Relaxed structures from a DFT study of S on Ru's site at the top of the slip by 1/3[-12-10] on (10-10) in Ru (P63/mmc)

They can include metastable forms and reference structures, such as a clean host or a free molecule. Learned potentials proposed many of the starting structures, and made any amorphous part.

A guest at one site (Ru143S), relaxed in r2SCAN with the slip held:
144
Lattice="5.4086 -8.5252 0 5.4086 8.5252 0 0.2704 0 21.2724" pbc="T T T"
S 2.705 3.197 0.298
Ru 5.384 -5.328 0.718
Ru 2.704 -1.05 0.712
Ru 5.408 -1.066 0.71
Ru 8.112 -1.081 0.712
Ru 5.431 3.197 0.717
Ru 8.113 3.197 0.712
Ru 5.408 7.459 0.71
Ru 4.049 -3.192 1.497
Ru 6.765 -3.186 1.507
Ru 1.357 1.055 1.507
Ru 4.052 1.055 1.507
Ru 6.768 1.061 1.497
Ru 9.457 1.06 1.497
Ru 4.052 5.339 1.507
Ru 6.768 5.333 1.497
Ru 1.351 -1.062 3.046
Ru 4.057 -1.062 3.046
Ru 6.76 -1.07 3.046
Ru 9.465 -1.07 3.046
Ru 4.056 -5.328 3.052
Ru 6.75 -5.328 3.087
Ru 4.068 3.197 3.086
Ru 6.762 3.197 3.051
Ru 5.402 -7.464 3.835
Ru 2.705 -3.184 3.832
Ru 5.402 -3.192 3.835
Ru 8.113 -3.204 3.83
Ru 2.704 1.073 3.83
Ru 5.415 1.062 3.835
Ru 8.113 1.053 3.832
Ru 5.415 5.332 3.835
Ru 5.418 -5.328 5.382
Ru 2.704 -1.061 5.404
Ru 5.408 -1.066 5.406
Ru 8.112 -1.07 5.404
Ru 2.704 3.197 5.416
Ru 5.4 3.197 5.382
Ru 8.113 3.197 5.4
Ru 5.408 7.46 5.406
Ru 4.057 -3.196 6.202
Ru 6.758 -3.195 6.202
Ru 1.35 1.063 6.202
Ru 4.059 1.063 6.202
Ru 6.759 1.065 6.201
Ru 9.466 1.064 6.202
Ru 4.059 5.331 6.202
Ru 6.759 5.329 6.201
Ru 4.058 -5.328 7.667
Ru 6.755 -5.328 7.673
Ru 1.352 -1.065 7.675
Ru 4.056 -1.065 7.674
Ru 6.761 -1.066 7.675
Ru 9.464 -1.066 7.674
Ru 4.063 3.197 7.672
Ru 6.76 3.197 7.667
Ru 5.408 -7.46 8.561
Ru 2.704 -3.2 8.559
Ru 5.408 -3.197 8.561
Ru 8.112 -3.204 8.56
Ru 2.704 1.072 8.56
Ru 5.41 1.067 8.561
Ru 8.113 1.069 8.559
Ru 5.41 5.326 8.561
Ru 4.328 -5.328 10.228
Ru 7.031 -5.328 10.227
Ru 1.623 -1.065 10.229
Ru 4.327 -1.065 10.229
Ru 7.031 -1.067 10.229
Ru 9.736 -1.066 10.229
Ru 4.326 3.197 10.226
Ru 7.03 3.197 10.227
Ru 5.679 -7.46 11.116
Ru 2.975 -3.196 11.114
Ru 5.679 -3.197 11.116
Ru 8.384 -3.198 11.116
Ru 2.975 1.067 11.116
Ru 5.679 1.066 11.116
Ru 8.383 1.065 11.114
Ru 5.679 5.328 11.116
Ru 5.679 -5.328 12.587
Ru 2.975 -1.065 12.588
Ru 5.679 -1.066 12.59
Ru 8.383 -1.066 12.588
Ru 2.975 3.197 12.591
Ru 5.679 3.197 12.588
Ru 8.383 3.197 12.585
Ru 5.679 7.46 12.59
Ru 4.326 -3.196 13.384
Ru 7.031 -3.196 13.384
Ru 1.623 1.065 13.384
Ru 4.327 1.065 13.385
Ru 7.032 1.065 13.384
Ru 9.734 1.065 13.384
Ru 4.327 5.329 13.385
Ru 7.032 5.329 13.384
Ru 4.327 -5.328 14.957
Ru 7.032 -5.328 14.956
Ru 1.623 -1.066 14.958
Ru 4.326 -1.066 14.958
Ru 7.032 -1.065 14.958
Ru 9.734 -1.065 14.958
Ru 4.326 3.197 14.956
Ru 7.031 3.197 14.956
Ru 5.679 -7.459 15.738
Ru 2.975 -3.197 15.74
Ru 5.679 -3.197 15.738
Ru 8.383 -3.197 15.742
Ru 2.975 1.065 15.742
Ru 5.68 1.066 15.737
Ru 8.383 1.066 15.74
Ru 5.68 5.328 15.737
Ru 5.676 -5.328 17.29
Ru 2.975 -1.069 17.292
Ru 5.678 -1.065 17.289
Ru 8.384 -1.062 17.292
Ru 2.974 3.197 17.292
Ru 5.683 3.197 17.29
Ru 8.383 3.197 17.29
Ru 5.678 7.459 17.289
Ru 4.328 -3.199 18.074
Ru 7.026 -3.192 18.071
Ru 1.618 1.061 18.071
Ru 4.332 1.061 18.07
Ru 7.03 1.067 18.074
Ru 9.737 1.067 18.074
Ru 4.332 5.332 18.07
Ru 7.03 5.327 18.074
Ru 4.329 -5.328 19.642
Ru 6.99 -5.328 19.612
Ru 1.618 -1.072 19.641
Ru 4.331 -1.072 19.641
Ru 7.027 -1.059 19.641
Ru 9.739 -1.059 19.641
Ru 4.368 3.197 19.61
Ru 7.029 3.197 19.641
Ru 5.675 -7.471 20.427
Ru 2.975 -3.193 20.416
Ru 5.675 -3.186 20.427
Ru 8.383 -3.176 20.408
Ru 2.975 1.045 20.408
Ru 5.683 1.054 20.427
Ru 8.383 1.062 20.416
Ru 5.683 5.339 20.427

A guest at one site (Ru143S), relaxed in r2SCAN with the slip held:
144
Lattice="5.4086 -8.5252 0 5.4086 8.5252 0 0.2704 0 21.2724" pbc="T T T"
Ru 5.407 -5.328 0.706
Ru 2.705 -1.067 0.706
Ru 5.411 -1.067 0.707
Ru 8.111 -1.067 0.708
Ru 2.705 3.198 0.706
Ru 5.411 3.198 0.707
Ru 8.111 3.198 0.708
Ru 5.407 7.459 0.706
Ru 4.056 -3.197 1.486
Ru 6.76 -3.197 1.493
Ru 1.352 1.066 1.483
Ru 4.064 1.066 1.48
Ru 6.761 1.066 1.492
Ru 9.459 1.066 1.484
Ru 4.056 5.328 1.486
Ru 6.76 5.328 1.493
Ru 4.052 -5.326 3.035
Ru 6.76 -5.314 3.04
Ru 1.351 -1.079 3.04
Ru 4.062 -1.068 3.034
Ru 9.461 -1.068 3.035
Ru 4.062 3.199 3.034
Ru 6.761 -1.071 3.05
Ru 6.761 3.203 3.05
Ru 5.388 -7.459 3.787
Ru 2.707 -3.194 3.83
Ru 5.404 -3.199 3.831
Ru 8.115 -3.2 3.83
Ru 2.728 1.066 3.781
Ru 5.402 1.066 3.833
Ru 8.121 1.066 3.836
Ru 5.404 5.331 3.831
Ru 5.397 -5.327 5.412
Ru 2.716 -1.064 5.411
Ru 5.413 -1.079 5.403
Ru 8.108 -1.079 5.403
Ru 2.716 3.195 5.411
Ru 5.413 3.211 5.403
Ru 8.108 3.211 5.403
Ru 5.397 7.459 5.412
S 1.366 1.066 5.7
Ru 4.051 -3.197 6.199
Ru 6.757 -3.221 6.199
Ru 4.127 1.066 6.233
Ru 6.762 1.066 6.19
Ru 9.396 1.066 6.236
Ru 4.051 5.328 6.199
Ru 6.757 5.352 6.199
Ru 4.055 -5.327 7.682
Ru 6.761 -5.348 7.674
Ru 4.055 -1.07 7.679
Ru 6.762 -1.083 7.674
Ru 9.464 -1.067 7.682
Ru 1.353 -1.046 7.674
Ru 4.055 3.202 7.679
Ru 6.762 3.214 7.674
Ru 5.472 -7.459 8.609
Ru 2.692 -3.177 8.564
Ru 5.401 -3.209 8.558
Ru 8.1 -3.217 8.564
Ru 2.668 1.066 8.593
Ru 5.441 1.066 8.576
Ru 8.094 1.066 8.575
Ru 5.401 5.34 8.558
Ru 7.03 -5.357 10.235
Ru 4.323 -5.296 10.238
Ru 4.33 -1.09 10.233
Ru 9.731 -1.098 10.238
Ru 1.622 -1.037 10.235
Ru 7.034 -1.039 10.228
Ru 4.33 3.222 10.233
Ru 7.034 3.17 10.228
Ru 5.65 -7.459 11.126
Ru 2.964 -3.201 11.119
Ru 5.693 -3.194 11.118
Ru 8.373 -3.193 11.119
Ru 2.996 1.066 11.099
Ru 5.666 1.066 11.127
Ru 8.396 1.066 11.122
Ru 5.693 5.325 11.118
Ru 5.676 -5.327 12.593
Ru 2.977 -1.065 12.588
Ru 5.678 -1.065 12.596
Ru 8.384 -1.065 12.598
Ru 2.977 3.196 12.588
Ru 5.678 3.196 12.596
Ru 8.384 3.197 12.598
Ru 5.676 7.458 12.593
Ru 4.329 -3.196 13.387
Ru 7.033 -3.196 13.39
Ru 1.621 1.066 13.374
Ru 4.327 1.066 13.396
Ru 7.031 1.066 13.387
Ru 9.73 1.066 13.401
Ru 4.329 5.328 13.387
Ru 7.033 5.328 13.39
Ru 4.327 -5.327 14.961
Ru 7.032 -5.328 14.956
Ru 1.623 -1.065 14.956
Ru 4.327 -1.066 14.96
Ru 7.031 -1.067 14.962
Ru 9.735 -1.067 14.961
Ru 4.327 3.197 14.96
Ru 7.031 3.199 14.962
Ru 5.681 -7.459 15.739
Ru 2.975 -3.195 15.742
Ru 5.679 -3.198 15.742
Ru 8.383 -3.199 15.742
Ru 2.974 1.066 15.741
Ru 5.677 1.066 15.742
Ru 8.384 1.066 15.744
Ru 5.679 5.329 15.742
Ru 5.678 -5.329 17.295
Ru 2.975 -1.065 17.295
Ru 5.679 -1.066 17.296
Ru 8.383 -1.067 17.296
Ru 2.975 3.197 17.295
Ru 5.679 3.198 17.296
Ru 8.383 3.198 17.296
Ru 5.678 7.46 17.295
Ru 4.327 -3.197 18.076
Ru 7.031 -3.198 18.073
Ru 1.622 1.066 18.075
Ru 4.328 1.066 18.074
Ru 7.031 1.066 18.073
Ru 9.734 1.066 18.074
Ru 4.327 5.328 18.076
Ru 7.031 5.33 18.073
Ru 4.327 -5.328 19.64
Ru 7.031 -5.328 19.641
Ru 1.623 -1.066 19.641
Ru 4.326 -1.065 19.64
Ru 7.031 -1.067 19.638
Ru 9.736 -1.065 19.64
Ru 4.326 3.197 19.64
Ru 7.031 3.198 19.638
Ru 5.68 -7.459 20.413
Ru 2.976 -3.197 20.416
Ru 5.678 -3.197 20.416
Ru 8.384 -3.197 20.416
Ru 2.973 1.066 20.413
Ru 5.681 1.066 20.415
Ru 8.383 1.066 20.415
Ru 5.678 5.328 20.416

A guest at one site (Ru143S), relaxed in r2SCAN with the slip held:
144
Lattice="5.4086 -8.5252 0 5.4086 8.5252 0 0.2704 0 21.2724" pbc="T T T"
Ru 5.408 -5.328 0.715
Ru 2.706 -1.068 0.718
Ru 5.407 -1.063 0.718
Ru 8.115 -1.063 0.718
Ru 2.706 3.197 0.716
Ru 5.409 3.197 0.718
Ru 8.111 3.197 0.717
Ru 5.407 7.457 0.718
Ru 4.056 -3.199 1.503
Ru 6.762 -3.196 1.498
Ru 1.354 1.065 1.498
Ru 4.056 1.068 1.502
Ru 6.76 1.067 1.499
Ru 9.465 1.068 1.503
Ru 4.056 5.326 1.502
Ru 6.76 5.327 1.499
Ru 6.759 3.197 3.05
Ru 4.066 -5.328 3.065
Ru 6.761 -5.328 3.057
Ru 1.356 -1.065 3.051
Ru 4.057 -1.064 3.055
Ru 6.764 -1.066 3.051
Ru 9.465 -1.067 3.055
Ru 4.04 3.197 3.075
Ru 5.412 -7.465 3.826
Ru 2.705 -3.195 3.838
Ru 5.412 -3.192 3.826
Ru 8.109 -3.192 3.841
Ru 2.7 1.061 3.841
Ru 5.409 1.062 3.837
Ru 8.113 1.064 3.838
Ru 5.409 5.332 3.837
Ru 5.358 -5.328 5.348
Ru 2.699 -1.056 5.414
Ru 5.417 -1.08 5.403
Ru 8.107 -1.075 5.414
Ru 2.758 3.197 5.367
Ru 5.41 3.197 5.415
Ru 8.101 3.197 5.415
Ru 5.417 7.474 5.403
Ru 4.048 -3.194 6.191
Ru 4.062 1.064 6.203
Ru 6.756 1.056 6.198
Ru 9.456 1.063 6.191
Ru 4.062 5.33 6.203
Ru 6.756 5.338 6.198
Ru 6.769 -3.263 6.282
Ru 1.36 1.132 6.282
Ru 4.097 -5.328 7.68
S 6.552 -5.328 7.658
Ru 1.376 -1.07 7.677
Ru 4.11 -1.08 7.66
Ru 6.785 -1.062 7.677
Ru 9.519 -1.052 7.66
Ru 4.069 3.197 7.699
Ru 6.764 3.197 7.67
Ru 5.371 -7.498 8.606
Ru 2.687 -3.203 8.557
Ru 5.371 -3.158 8.606
Ru 8.172 -3.043 8.587
Ru 2.764 0.911 8.587
Ru 5.404 1.058 8.57
Ru 8.096 1.072 8.557
Ru 5.404 5.336 8.57
Ru 7.011 -5.328 10.036
Ru 4.319 -5.328 10.247
Ru 1.622 -1.085 10.235
Ru 4.329 -1.069 10.229
Ru 9.738 -1.062 10.229
Ru 7.03 -1.046 10.235
Ru 4.348 3.197 10.238
Ru 7.035 3.197 10.231
Ru 5.686 -7.454 11.123
Ru 2.975 -3.199 11.123
Ru 5.686 -3.202 11.123
Ru 8.377 -3.216 11.112
Ru 2.968 1.084 11.112
Ru 5.678 1.075 11.125
Ru 8.383 1.068 11.123
Ru 5.678 5.319 11.125
Ru 5.685 -5.328 12.592
Ru 2.972 -1.061 12.589
Ru 5.682 -1.067 12.589
Ru 8.381 -1.07 12.589
Ru 2.964 3.197 12.572
Ru 5.685 3.197 12.604
Ru 8.38 3.197 12.601
Ru 5.682 7.461 12.589
Ru 4.328 -3.194 13.388
Ru 7.033 -3.2 13.394
Ru 1.624 1.069 13.394
Ru 4.323 1.065 13.385
Ru 7.032 1.062 13.393
Ru 9.736 1.062 13.388
Ru 4.323 5.329 13.385
Ru 7.032 5.332 13.393
Ru 4.332 -5.328 14.955
Ru 7.031 -5.328 14.962
Ru 1.622 -1.066 14.962
Ru 4.327 -1.065 14.961
Ru 7.031 -1.065 14.962
Ru 9.736 -1.067 14.961
Ru 4.32 3.197 14.953
Ru 7.033 3.197 14.961
Ru 5.68 -7.46 15.745
Ru 2.976 -3.197 15.746
Ru 5.68 -3.196 15.745
Ru 8.382 -3.197 15.745
Ru 2.973 1.066 15.745
Ru 5.677 1.067 15.746
Ru 8.385 1.066 15.746
Ru 5.677 5.327 15.746
Ru 5.678 -5.328 17.299
Ru 2.975 -1.066 17.3
Ru 5.679 -1.065 17.3
Ru 8.383 -1.065 17.3
Ru 2.977 3.197 17.299
Ru 5.677 3.197 17.301
Ru 8.384 3.197 17.302
Ru 5.679 7.459 17.3
Ru 4.326 -3.197 18.082
Ru 7.031 -3.196 18.081
Ru 1.623 1.065 18.081
Ru 4.327 1.066 18.082
Ru 7.031 1.066 18.079
Ru 9.735 1.066 18.082
Ru 4.327 5.328 18.082
Ru 7.031 5.328 18.079
Ru 4.33 -5.328 19.648
Ru 7.031 -5.328 19.648
Ru 1.622 -1.066 19.647
Ru 4.327 -1.066 19.647
Ru 7.031 -1.065 19.647
Ru 9.736 -1.065 19.647
Ru 4.323 3.197 19.649
Ru 7.03 3.197 19.645
Ru 5.68 -7.46 20.423
Ru 2.976 -3.197 20.423
Ru 5.68 -3.196 20.423
Ru 8.382 -3.196 20.423
Ru 2.974 1.065 20.423
Ru 5.678 1.066 20.425
Ru 8.384 1.066 20.423
Ru 5.678 5.328 20.425

A guest at one site (Ru143S), relaxed in r2SCAN with the slip held:
144
Lattice="5.4086 -8.5252 0 5.4086 8.5252 0 0.2704 0 21.2724" pbc="T T T"
Ru 5.408 -5.329 0.719
Ru 2.704 -1.066 0.718
Ru 5.409 -1.065 0.719
Ru 8.114 -1.065 0.718
Ru 2.704 3.197 0.718
Ru 5.409 3.196 0.719
Ru 8.114 3.196 0.718
Ru 5.408 7.46 0.719
Ru 4.057 -3.197 1.501
Ru 6.76 -3.197 1.501
Ru 1.349 1.066 1.497
Ru 4.058 1.066 1.498
Ru 6.763 1.066 1.498
Ru 9.466 1.066 1.501
Ru 4.057 5.329 1.501
Ru 6.76 5.328 1.501
Ru 4.058 -5.328 3.056
Ru 6.761 -5.328 3.054
Ru 1.352 -1.066 3.054
Ru 4.056 -1.068 3.053
Ru 6.76 -1.068 3.054
Ru 9.466 -1.066 3.056
Ru 4.056 3.2 3.053
Ru 6.76 3.199 3.054
Ru 2.703 -3.194 3.842
Ru 5.408 -3.198 3.837
Ru 8.111 -3.2 3.842
Ru 2.703 1.066 3.836
Ru 5.41 1.066 3.834
Ru 8.111 1.066 3.847
Ru 5.408 5.33 3.837
Ru 5.416 -7.459 3.852
Ru 5.408 -5.325 5.41
Ru 2.699 -1.066 5.416
Ru 5.415 -1.071 5.403
Ru 8.112 -1.085 5.415
Ru 2.699 3.197 5.416
Ru 5.415 3.202 5.403
Ru 8.112 3.217 5.415
Ru 5.408 7.456 5.41
Ru 4.08 1.066 6.131
Ru 4.058 -3.197 6.214
Ru 6.758 -3.199 6.217
Ru 1.337 1.066 6.198
Ru 6.762 1.066 6.192
Ru 9.459 1.066 6.191
Ru 4.058 5.328 6.214
Ru 6.758 5.331 6.217
Ru 4.06 -5.329 7.683
Ru 6.771 -5.32 7.707
Ru 1.362 -1.074 7.707
Ru 4.047 -1.054 7.698
Ru 6.756 -1.063 7.679
Ru 9.468 -1.065 7.683
Ru 4.047 3.185 7.698
Ru 6.756 3.195 7.679
S 2.825 1.066 8.227
Ru 8.099 1.066 8.546
Ru 5.3 -7.459 8.601
Ru 2.692 -3.215 8.578
Ru 5.396 -3.185 8.583
Ru 8.101 -3.179 8.578
Ru 5.458 1.066 8.631
Ru 5.396 5.317 8.583
Ru 4.329 -5.338 10.243
Ru 7.004 -5.231 10.236
Ru 1.596 -1.163 10.236
Ru 7.032 -1.073 10.239
Ru 9.738 -1.056 10.243
Ru 7.032 3.204 10.239
Ru 4.35 -1.129 10.253
Ru 4.35 3.261 10.253
Ru 2.96 1.066 10.942
Ru 5.706 -7.459 11.112
Ru 2.978 -3.212 11.139
Ru 5.672 -3.206 11.142
Ru 8.387 -3.182 11.139
Ru 5.682 1.066 11.134
Ru 8.374 1.066 11.122
Ru 5.672 5.337 11.142
Ru 5.679 -5.334 12.614
Ru 2.973 -1.063 12.571
Ru 5.683 -1.064 12.608
Ru 8.382 -1.06 12.605
Ru 2.973 3.195 12.571
Ru 5.683 3.196 12.608
Ru 8.382 3.191 12.605
Ru 5.679 7.465 12.614
Ru 4.313 1.066 13.346
Ru 4.323 -3.192 13.402
Ru 7.036 -3.204 13.401
Ru 1.632 1.066 13.365
Ru 7.033 1.066 13.398
Ru 9.734 1.066 13.387
Ru 4.323 5.324 13.402
Ru 7.036 5.335 13.401
Ru 4.326 -5.329 14.967
Ru 7.034 -5.332 14.961
Ru 1.626 -1.062 14.961
Ru 4.323 -1.06 14.957
Ru 7.033 -1.065 14.97
Ru 9.734 -1.065 14.967
Ru 4.323 3.192 14.957
Ru 7.033 3.197 14.97
Ru 5.684 -7.459 15.738
Ru 5.679 -3.196 15.749
Ru 2.973 1.066 15.741
Ru 5.674 1.066 15.737
Ru 8.385 1.066 15.747
Ru 5.679 5.327 15.749
Ru 2.975 -3.193 15.75
Ru 8.383 -3.2 15.75
Ru 5.679 -5.328 17.3
Ru 2.975 -1.064 17.302
Ru 5.679 -1.065 17.299
Ru 8.383 -1.065 17.303
Ru 2.975 3.196 17.302
Ru 5.679 3.196 17.299
Ru 8.383 3.197 17.303
Ru 5.679 7.459 17.3
Ru 4.327 -3.196 18.084
Ru 7.031 -3.197 18.084
Ru 1.622 1.066 18.079
Ru 4.327 1.066 18.08
Ru 7.03 1.066 18.081
Ru 9.738 1.066 18.082
Ru 4.327 5.328 18.084
Ru 7.031 5.328 18.084
Ru 4.328 -5.328 19.649
Ru 7.031 -5.328 19.648
Ru 1.623 -1.066 19.648
Ru 4.326 -1.065 19.648
Ru 7.031 -1.065 19.649
Ru 9.737 -1.066 19.649
Ru 4.326 3.197 19.648
Ru 7.031 3.197 19.649
Ru 5.682 -7.459 20.424
Ru 2.975 -3.197 20.425
Ru 5.679 -3.196 20.426
Ru 8.383 -3.197 20.425
Ru 2.974 1.066 20.423
Ru 5.676 1.066 20.424
Ru 8.384 1.066 20.421
Ru 5.679 5.328 20.426

A guest at one site (Ru143S), relaxed in r2SCAN with the slip held:
144
Lattice="5.4086 -8.5252 0 5.4086 8.5252 0 0.2704 0 21.2724" pbc="T T T"
Ru 2.707 -1.061 0.716
Ru 5.406 -1.071 0.715
Ru 8.115 -1.07 0.716
Ru 5.409 3.197 0.72
Ru 8.113 3.197 0.72
Ru 5.406 7.465 0.715
Ru 5.394 -5.328 0.76
Ru 2.719 3.197 0.76
Ru 4.05 -3.192 1.503
Ru 6.76 -3.204 1.496
Ru 1.352 1.073 1.496
Ru 4.063 1.061 1.503
Ru 6.761 1.054 1.501
Ru 9.458 1.061 1.503
Ru 4.063 5.333 1.503
Ru 6.761 5.34 1.501
Ru 4.066 -5.328 3.031
Ru 4.046 3.197 3.03
Ru 6.76 -5.328 3.064
Ru 1.352 -1.059 3.052
Ru 4.056 -1.066 3.055
Ru 6.76 -1.072 3.052
Ru 9.465 -1.065 3.055
Ru 6.76 3.197 3.055
Ru 5.407 -7.463 3.839
Ru 2.705 -3.197 3.837
Ru 5.407 -3.193 3.839
Ru 8.114 -3.193 3.838
Ru 2.706 1.062 3.838
Ru 5.408 1.065 3.836
Ru 8.114 1.065 3.837
Ru 5.408 5.329 3.836
Ru 5.405 -5.328 5.412
Ru 2.705 -1.066 5.41
Ru 5.408 -1.065 5.41
Ru 8.114 -1.065 5.41
Ru 2.708 3.197 5.411
Ru 5.411 3.197 5.407
Ru 8.11 3.197 5.409
Ru 5.408 7.459 5.41
Ru 4.056 -3.197 6.204
Ru 6.761 -3.197 6.201
Ru 1.352 1.066 6.201
Ru 4.057 1.066 6.203
Ru 6.761 1.065 6.2
Ru 9.465 1.066 6.204
Ru 4.057 5.328 6.203
Ru 6.761 5.329 6.2
Ru 4.055 -5.328 7.678
Ru 6.761 -5.328 7.676
Ru 1.353 -1.064 7.678
Ru 4.057 -1.065 7.677
Ru 6.761 -1.067 7.678
Ru 9.465 -1.066 7.677
Ru 4.059 3.197 7.676
Ru 6.759 3.197 7.676
Ru 5.41 -7.459 8.565
Ru 2.704 -3.197 8.564
Ru 5.41 -3.197 8.565
Ru 8.111 -3.198 8.565
Ru 2.703 1.067 8.565
Ru 5.409 1.064 8.566
Ru 8.112 1.065 8.564
Ru 5.409 5.33 8.566
Ru 4.329 -5.328 10.232
Ru 7.031 -5.328 10.232
Ru 1.622 -1.068 10.229
Ru 4.327 -1.066 10.233
Ru 7.03 -1.064 10.229
Ru 9.735 -1.065 10.233
Ru 4.325 3.197 10.232
Ru 7.032 3.197 10.227
Ru 5.68 -7.46 11.12
Ru 2.974 -3.198 11.119
Ru 5.68 -3.196 11.12
Ru 8.382 -3.196 11.12
Ru 2.974 1.065 11.12
Ru 5.68 1.066 11.12
Ru 8.382 1.067 11.119
Ru 5.68 5.328 11.12
Ru 5.68 -5.328 12.594
Ru 2.975 -1.066 12.596
Ru 5.678 -1.065 12.596
Ru 8.384 -1.065 12.596
Ru 2.974 3.197 12.593
Ru 5.681 3.197 12.594
Ru 8.382 3.197 12.596
Ru 5.678 7.459 12.596
Ru 4.326 -3.197 13.386
Ru 7.031 -3.195 13.391
Ru 1.622 1.064 13.391
Ru 4.328 1.066 13.386
Ru 7.031 1.065 13.39
Ru 9.734 1.066 13.386
Ru 4.328 5.328 13.386
Ru 7.031 5.329 13.39
Ru 4.326 -5.328 14.957
Ru 7.031 -5.328 14.961
Ru 1.623 -1.07 14.961
Ru 4.326 -1.065 14.956
Ru 7.031 -1.061 14.961
Ru 9.735 -1.066 14.956
Ru 4.329 3.197 14.955
Ru 7.031 3.197 14.958
Ru 5.675 -7.464 15.741
Ru 2.976 -3.199 15.743
Ru 5.675 -3.192 15.741
Ru 8.388 -3.192 15.741
Ru 2.979 1.061 15.741
Ru 5.677 1.067 15.743
Ru 8.385 1.068 15.743
Ru 5.677 5.327 15.743
Ru 5.64 -5.328 17.272
Ru 2.979 -1.073 17.298
Ru 5.674 -1.059 17.299
Ru 8.388 -1.059 17.298
Ru 3.015 3.197 17.27
Ru 5.678 3.197 17.299
Ru 8.385 3.197 17.299
Ru 5.674 7.453 17.299
Ru 4.322 -3.186 18.091
Ru 7.031 -3.173 18.07
Ru 1.622 1.042 18.07
Ru 4.331 1.054 18.091
Ru 7.031 1.062 18.08
Ru 9.731 1.055 18.091
Ru 4.331 5.34 18.091
Ru 7.031 5.332 18.08
S 7.038 -5.328 19.236
Ru 1.622 -1.05 19.648
Ru 4.326 -1.065 19.644
Ru 7.03 -1.081 19.648
Ru 9.735 -1.066 19.644
Ru 7.031 3.197 19.647
Ru 4.3 -5.328 19.653
Ru 4.351 3.197 19.652
Ru 5.684 -7.467 20.437
Ru 2.967 -3.191 20.426
Ru 5.684 -3.189 20.437
Ru 8.379 -3.189 20.437
Ru 2.97 1.058 20.437
Ru 5.687 1.06 20.426
Ru 8.375 1.059 20.426
Ru 5.687 5.334 20.426
